We ran r2SCAN on HfNb$_3$Ta$_4$Ge$_4$ [Amm2] (remark: doubtful: the cell and its end members may not have kept one structure) and found that its ΔE$_{mix}$ vs. I4/mmm HfTaGe and I4/mmm NbTaGe is -6.889 meV atom⁻¹.